First-principles data

With HSE06//r2SCAN+rVV10, we obtain for HCl-dosed m-HfO<sub>2</sub>(-111), initially clean, at an uptake of 0.8 HCl nm⁻² (periodic surface cell, 1.31 nm² in area) a valence band maximum of the slab relative to vacuum of -7.62 eV and a conduction band minimum of the slab relative to vacuum of -2.01 eV.